{"compound": "TaSi2", "space_group": "P6_222", "system": "randomly placed interstitial O atoms, defect-to-lattice-site ratio 3.2:100", "method": "DFT (PBEsol)", "remark": "the interstitials may not be on their most stable site", "minimum O–O nearest-neighbor distance [Å]": 2.37, "minimum interatomic distance r_min for O-Ta pairs [Å]": 2.02, "minimum interatomic distance r_min for O-Si pairs [Å]": 1.65, "minimum Ta–Ta nearest-neighbor distance [Å]": 3.04, "minimum interatomic distance r_min for Ta-Si pairs [Å]": 2.44, "minimum Si–Si nearest-neighbor distance [Å]": 2.31}
{"compound": "a-InGaZnO (In:Ga:Zn = 5:1:6)", "system": "In atom (neighbours O at 2.14, 2.15, 2.16, 2.18, 2.20 and 2.33 Å; nearest metal Zn at 3.13 Å; 5.2 Å from the defect) at an O vacancy (charge +1; the missing O was bonded to 2 In and 2 Zn; nearest metals In at 2.0 Å, Zn at 2.0 Å, In at 2.5 Å, Zn at 2.7 Å and Zn at 3.1 Å)", "method": "HSE06 on r²SCAN geometries", "remark": "not checked against measurements; a learned potential made the glass; it may ionize in a larger cell; this method's Ga and In couplings were 30 to 70% too small in two measured radicals; the isotropic part lacks core polarization; this form is never the stable one in HSE06", "A_iso(¹¹⁵In) [MHz]": 288, "weakest principal hyperfine coupling to the indium-115 nucleus [MHz]": 281, "¹¹⁵In HFCC (intermediate-magnitude principal component) [MHz]": 282, "principal hyperfine parameter A_ii of ¹¹⁵In (largest in magnitude) [MHz]": 301}
{"compound": "amorphous HfO2 capacitor with TiN(001) electrodes and 5.2 excess O atoms per nm²", "system": "Hf atom (bonded to 6 O at 1.97 to 2.33 Å and 1 N at 2.54 Å; 2.5 Å into the amorphous HfO2 from the electrode's outer plane) in a stack", "method": "LAK ΔSCF on r²SCAN geometries", "remark": "atoms' shifts narrowly missed their lab check; one small model of the interface; the stack has a lower, rebuilt form; the oxide's binding energies are probably too high", "Hf 4f BE shift vs. HfF4(g) (solid from E_F, gas from E_vac) [eV]": -9.03}
{"compound": "gas-phase dissociative electron attachment e⁻ + GaMeI2 → GaMeI + I⁻", "method": "PBE0-D3(BJ)//ωB97X-D3(BJ)", "remark": "not checked against measurements", "reaction threshold energy from thermochemistry at 0 K [eV]": 0.12}
{"compound": "TiSi2", "space_group": "Fddd", "system": "vacancy-mediated zinc diffusion, substituting for Si, as a complex with a vacant Si site, axes ordered a < b < c", "method": "optB86b-vdW on r²SCAN geometries", "remark": "not checked against measurements", "E_b(solute–vacancy), with E_b > 0 for attraction [eV]": 0.18}
{"compound": "amorphous SiO2 surface with an OH density of 4.1 nm⁻²", "system": "reaction [C2H3O2]* + TiCl4 → Cl* + [C2H3O2]TiCl3 at a full inhibitor layer of acetic acid (bound by AcOH + OH* → C2H3O2* + H2O; 3.4 per nm²), less one molecule per cell,, cell footprint 1.45 nm², gas pressure set to 10 Pa", "method": "transition-state theory on ωB97M-V//r²SCAN+rVV10", "remark": "not checked against measurements; an unconfirmed saddle; one patch of a glass that a learned potential made; the slab has a lower form; with estimated vibrations", "common logarithm of the forward reaction rate coefficient (per second, from the adsorbed state) at 250 °C": -0.8}
{"compound": "amorphous form of InGaZnO4", "system": "O atom (bonded to 1 In and 2 Ga; 3.26 Å from the defect) at an O vacancy holding one H (charge +1; as H on metal; the missing O was bonded to 2 In and 2 Zn; nearest metals Zn at 1.9 Å, In at 2.0 Å, In at 2.4 Å, Zn at 2.5 Å and Zn at 3.8 Å)", "method": "LAK on r²SCAN geometries", "remark": "such values missed their lab check; a learned potential made the glass", "¹⁷O C_Q [MHz]": 4.48}
{"compound": "gaseous CCl2Br", "system": "name: bromodichloromethyl radical", "method": "ωB97X-D3(BJ)", "harmonic frequency 1 of 6 (lowest to highest) [cm^-1]": 227, "harmonic frequency 2 of 6 (lowest to highest) [cm^-1]": 239, "harmonic frequency 3 of 6 (lowest to highest) [cm^-1]": 276, "harmonic frequency 4 of 6 (lowest to highest) [cm^-1]": 447, "harmonic frequency 5 of 6 (lowest to highest) [cm^-1]": 895, "harmonic frequency 6 of 6 (lowest to highest) [cm^-1]": 948}
{"compound": "ScBr3* + AlH2* -> AlH2Br* + ScBr2* on Al/Sc-terminated Al3Sc (111)", "method": "harmonic transition-state theory on RPBE//rev-vdW-DF2", "log₁₀(k_1/s⁻¹), forward step, per site with θ = 1 for each adsorbed reactant, T = 200 °C": -1.4, "log₁₀(k_1/s⁻¹), forward step, per site with θ = 1 for each adsorbed reactant, T = 300 °C": 1.0, "log₁₀(k_1/s⁻¹), forward step, per site with θ = 1 for each adsorbed reactant, T = 400 °C": 2.7, "base-10 logarithm of the per-site reverse rate constant in s⁻¹ at 300 °C and unit coverages": 9.3}
{"compound": "gas-phase dissociative ionization e⁻ + GaMe(NH2) → GaMe⁺ + NH2 + 2 e⁻", "method": "CCSD(T)//ωB97X-D3(BJ)", "remark": "not checked against measurements", "reaction threshold energy from thermochemistry at 0 K [eV]": 9.99}
{"compound": "*CH3CH2OH → *CH3CH2O + *H on Mo(110) predosed with fluorine to 10.7 atoms nm⁻²", "system": "1.12 nm² surface supercell", "method": "r²SCAN+rVV10//rev-vdW-DF2", "remark": "the same calculation in rev-vdW-DF2 missed its lab check on clean surfaces' barriers; the layer has a lower arrangement that the search missed; the barrier may be too high, as the path starts above the reactants' lowest state; any barrier to entering the layer is left out", "apparent activation energy relative to the gas-phase reactant [eV]": -0.55}
{"compound": "Si-terminated (210) surface of HfSi (indexed with b < c < a) with a layer of adsorbed N atoms", "system": "1.07 nm² surface supercell", "method": "harmonic free energies on RPBE//rev-vdW-DF2", "remark": "not checked against measurements; rough, and ignores reactions", "equilibrium areal density of the adsorbate at 300 °C and a N2 pressure of 10 Pa [per nm²]": 3.7, "equilibrium areal density of the adsorbate at 400 °C and a N2 pressure of 10 Pa [per nm²]": 0.9}